Simulation summary

* CrSrTl2Cl6 [#2]: r²SCAN+U+rVV10 shifted to the HSE06 gap refractive index in the long-wavelength limit 1.82, ε∞ 3.32, refractive index n (λ = 589 nm) 1.85, Δn(λ → ∞) 0.020, birefringence value (Δn) at λ = 589 nm 0.022, νd 36
* Ba9Nb2(N3)N9 [P-1]: r²SCAN shifted to the HSE06 gap refractive index in the long-wavelength limit 2.41, ε∞ 5.81, refractive index n (λ = 589 nm) 2.67, Δn(λ → ∞) 0.123, birefringence value (Δn) at λ = 589 nm 0.218, direct absorption edge (α = 1 μm⁻¹) 2.31 eV
* Ti2MnNiLi2O8 [#12]: r²SCAN+U shifted to the HSE06 gap refractive index in the long-wavelength limit 2.18, ε∞ 4.74, refractive index n (λ = 589 nm) 2.27, Δn(λ → ∞) 0.133, birefringence value (Δn) at λ = 589 nm 0.156, νd 16
* Al4EuBaO8 [#44]: r²SCAN shifted to the HSE06 gap refractive index in the long-wavelength limit 1.69, ε∞ 2.85, refractive index n (λ = 589 nm) 1.72, Δn(λ → ∞) 0.006, birefringence value (Δn) at λ = 589 nm 0.012, direct absorption edge (α = 1 μm⁻¹) 2.51 eV
* scandium(III) telluride (Sc2Te3) [#15]: r²SCAN+rVV10 shifted to the HSE06 gap refractive index in the long-wavelength limit 3.41, ε∞ 11.6, refractive index n (λ = 589 nm) 4.29, Δn(λ → ∞) 0.083, birefringence value (Δn) at λ = 589 nm 0.883, direct absorption edge (α = 1 μm⁻¹) 1.39 eV
* HgTl4Cl4 [#87]: r²SCAN+rVV10 shifted to the HSE06 gap refractive index in the long-wavelength limit 2.20, ε∞ 4.82, refractive index n (λ = 589 nm) 2.37, Δn(λ → ∞) 0.187, birefringence value (Δn) at λ = 589 nm 0.280, direct absorption edge (α = 1 μm⁻¹) 2.74 eV
* RuGaCa2O6 [#14]: r²SCAN shifted to the HSE06 gap refractive index in the long-wavelength limit 2.35, ε∞ 5.52, refractive index n (λ = 589 nm) 2.54, Δn(λ → ∞) 0.045, birefringence value (Δn) at λ = 589 nm 0.086, direct absorption edge (α = 1 μm⁻¹) 2.72 eV
* CoBaCl4 [#141]: r²SCAN+U+rVV10 shifted to the HSE06 gap refractive index in the long-wavelength limit 1.66, ε∞ 2.76, refractive index n (λ = 589 nm) 1.69, Δn(λ → ∞) 0.033, birefringence value (Δn) at λ = 589 nm 0.035, νd 40
* Cd2Mg2TeSe3 [#5]: r²SCAN+rVV10 shifted to the HSE06 gap refractive index in the long-wavelength limit 2.33, ε∞ 5.41, refractive index n (λ = 589 nm) 2.50, Δn(λ → ∞) 0.007, birefringence value (Δn) at λ = 589 nm 0.011, direct absorption edge (α = 1 μm⁻¹) 2.45 eV
* C12H16K2N12O16Zn [#12]: r²SCAN+rVV10 shifted to the HSE06 gap refractive index in the long-wavelength limit 1.68, ε∞ 2.82, refractive index n (λ = 589 nm) 1.70, Δn(λ → ∞) 0.313, birefringence value (Δn) at λ = 589 nm 0.336, νd 43
* YbCsCl3 [#221]: r²SCAN+rVV10 shifted to the HSE06 gap refractive index in the long-wavelength limit 1.72, ε∞ 2.97, refractive index n (λ = 589 nm) 1.77, νd 18, direct absorption edge (α = 1 μm⁻¹) 3.31 eV, calculated offset of the absorption onset above the band gap 0.21 eV
* NiCeNaF6 [#163]: r²SCAN+U shifted to the HSE06 gap refractive index in the long-wavelength limit 1.47, ε∞ 2.17, refractive index n (λ = 589 nm) 1.48, Δn(λ → ∞) 0.046, birefringence value (Δn) at λ = 589 nm 0.048, νd 84